First-principles data

[PBEsol] SnSi5Ge3C3 [Pm] (remark: doubtful: the cell and its end members may not have kept one structure): enthalpy of mixing ΔH_mix from the Pm end members SnSi5Ge6 and SnSi5C6 = 259.7 meV atom⁻¹
[PBE] SnSi5GeC5 [Pm] (remark: doubtful: it includes the strain energy of another functional's geometry): enthalpy of mixing ΔH_mix from the Pm end members SnSi5Ge6 and SnSi5C6 = 249.7 meV atom⁻¹